Simulation summary

With GFN1-xTB (tight binding), we obtain for SnSi₅ (space group I4̄m2, #119) (biaxially strained by +3% in the (001) plane, cell otherwise fixed) an E_strain of 20.87 meV per atom and a mean in-plane normal stress in the tension-positive convention of 4.342 GPa. Calculations on AlBP₂ (space group P3m1, #156) (+0.5% isotropic strain within the (112̄0) plane) with PET-OMat-S (machine-learned potential) yield an E_strain of 0.653 meV per atom and a mean in-plane normal stress in the tension-positive convention of 1.301 GPa. With PBE+D3(BJ), we obtain for ZnTe (zinc telluride) (-0.8% isotropic strain within the (001) plane) an E_strain of 0.729 meV per atom and a mean in-plane normal stress in the tension-positive convention of -0.514 GPa. Calculations on cubic strontium fluoride (-1.2% isotropic strain within the (001) plane) with PET-OMat-S (machine-learned potential) yield an E_strain of 1.935 meV per atom and a mean in-plane normal stress in the tension-positive convention of -1.556 GPa. Calculations on ordered Sn₀.₅Ge₀.₅O₂ (space group I4̄m2, #119) (-4.5% isotropic strain within the (100) plane) with rigid-ion Morse (force field) yield an E_strain of 61.61 meV per atom and a mean in-plane normal stress in the tension-positive convention of -20.69 GPa. With GFN1-xTB (tight binding), we obtain for wurtzite germanium carbide (space group P6₃mc, #186) (+2% isotropic strain within the (0001) plane) an E_strain of 11.51 meV per atom and a mean in-plane normal stress in the tension-positive convention of 7.168 GPa. Calculations on AlBNP (space group R3m) (+1.5% shear strain between [1-100] and [0001]) with PBE+D3 yield an E_strain of 0.700 meV per atom and a shear stress of 1.298 GPa. With MACE-MPA-0 (machine-learned potential), we obtain for GaBAs₂ (space group P4̄m2, #115) (-1.2% isotropic strain within the (001) plane) an E_strain of 1.812 meV per atom and a mean in-plane normal stress in the tension-positive convention of -1.294 GPa.